First-principles data

| crystal | space group | case | functional | elastic strain energy [meV atom⁻¹] | applied uniaxial stress (σ > 0 for tension) [GPa] |
|---|---|---|---|---|---|
| ordered PbZr$_{0.5}$Ti$_{0.5}$O$_3$ | P4mm, #99 | -3% [110] uniaxial strain | PBEsol | 6.368 | -4.864 |